crystal  symmetry  system  functional  remark  mean reaction energy for full HBr release [eV per molecule]
(C2H6SBr)2(TeBr6)  No. 2  species: HBr, start: crystal  r²SCAN+D4  the crystal is unstable  0.37